cobalt vanadium selenide CoVSe4 (Cmmm, no. 65), P = 7.5 GPa / LDA / longest distance from Se to its first shell of neighbours: 2.365 Å / change in volume: -5.730 %
TaPt3Se8 (P2/m), +1.2% biaxial strain in the (100) plane / PBE+D3(BJ) / longest distance from Se to its first shell of neighbours: 2.616 Å / strain normal to the (100) plane: -1.838 %
W2Se3S (Cm), +3% biaxial strain in the (100) plane / PBE+D3(BJ) / longest distance from Se to its first shell of neighbours: 2.565 Å / strain normal to the (100) plane: -1.663 %
gallium selenide Ga6Se7 (P2_1/m, no. 11) / PBEsol / longest distance from Se to its first shell of neighbours: 2.766 Å
BiSb3Se4Te2 (Pm, no. 6), ε_biax = -1.5% in the (001) plane / PBE+D3(BJ) / longest distance from Se to its first shell of neighbours: 2.914 Å / strain normal to the (001) plane: 1.675 %
beta-SnAg8Se6 / PBE / longest distance from Se to its first shell of neighbours: 2.926 Å
Bi2Sb2Se3Te3 (Cm, no. 8), -2% [010] uniaxial strain / PBE+D3(BJ) / longest distance from Se to its first shell of neighbours: 2.895 Å / mean transverse strain: 0.676 %
Mo2Se3Te (Pmm2, no. 25) / PBE+D3(BJ) / longest distance from Se to its first shell of neighbours: 2.542 Å
SnPbSSe (Pmm2, no. 25), -1.5% [001] uniaxial strain / PBEsol / longest distance from Se to its first shell of neighbours: 3.001 Å / mean transverse strain: 0.442 %
orthorhombic Cu2GeSe3 / r²SCAN / longest distance from Se to its first shell of neighbours: 2.505 Å
rubidium palladium selenide Rb2Pd3Se4 (Fddd, no. 70), ε_biax = +1.5% in the (001) plane / PBEsol / longest distance from Se to its first shell of neighbours: 2.465 Å / strain normal to the (001) plane: -1.566 %
PbMg7Se6Te2 (Amm2, no. 38), -2.4% [001] uniaxial strain / PBEsol / longest distance from Se to its first shell of neighbours: 2.601 Å / mean transverse strain: 1.031 %
SnGeSe2 (Pmc2_1, no. 26), ε_biax = -1.5% in the (001) plane / rev-vdW-DF2 / longest distance from Se to its first shell of neighbours: 2.860 Å / strain normal to the (001) plane: 0.620 %
SnMo3S4Se4 (Pmm2, no. 25), ε_biax = -1.5% in the (010) plane / PBE+D3(BJ) / longest distance from Se to its first shell of neighbours: 2.707 Å / strain normal to the (010) plane: 0.984 %
BiSbSeTe2 (Cm, no. 8), ε_biax = +1.5% in the (001) plane / PBE+D3(BJ) / longest distance from Se to its first shell of neighbours: 3.115 Å / strain normal to the (001) plane: -1.192 %
SnGe3Se2Te2 (Pm, no. 6), ε_biax = -1% in the (001) plane / rev-vdW-DF2 / longest distance from Se to its first shell of neighbours: 3.135 Å / strain normal to the (001) plane: -0.035 %
gold aluminum selenide AuAlSe2 (Pmn2_1, no. 31) / PBE+D3(BJ) / longest distance from Se to its first shell of neighbours: 2.610 Å
Sn2CSe6 (C222, no. 21) / PBEsol / longest distance from Se to its first shell of neighbours: 2.563 Å
SnSSe (Cc, no. 9), +1.6% [010] uniaxial strain / r²SCAN / longest distance from Se to its first shell of neighbours: 2.542 Å / mean transverse strain: -0.371 %
tantalum molybdenum selenide TaMoSe4 (P2/m, no. 10), P = 0.5 GPa / rev-vdW-DF2 / longest distance from Se to its first shell of neighbours: 2.591 Å / change in volume: -1.220 %
SnGeSeTe (Pmc2_1, no. 26), ε_biax = +1% in the (100) plane / r2SCAN+rVV10 / longest distance from Se to its first shell of neighbours: 2.778 Å / strain normal to the (100) plane: -0.503 %
Pd2TeSe3 (P2_1, no. 4), +0.5% [001] uniaxial strain / PBEsol / longest distance from Se to its first shell of neighbours: 2.660 Å / mean transverse strain: -0.185 %
Pb6SSe2Te3 (C2/m), +1.2% biaxial strain in the (001) plane / PBEsol / longest distance from Se to its first shell of neighbours: 3.077 Å / strain normal to the (001) plane: -1.339 %
tungsten molybdenum selenide W3MoSe8 (Pmm2, no. 25), ε_biax = +1.5% in the (010) plane / PBE+D3(BJ) / longest distance from Se to its first shell of neighbours: 2.543 Å / strain normal to the (010) plane: -0.569 %